## Na3YI6 (C2)
r²SCAN+rVV10 results
enthalpy of formation: -1.52 eV per atom

## Sc2NiAl3 (P6_3/mmc, hexagonal)
DFT-r2SCAN results
enthalpy of formation: -0.60 eV per atom

## SrAuBi3 (Pmn2_1, orthorhombic)
r²SCAN+rVV10 results
enthalpy of formation: -0.38 eV per atom

## C2H3CdCl2N3S (P2_1/c, monoclinic)
r²SCAN+rVV10 results
enthalpy of formation: -0.36 eV per atom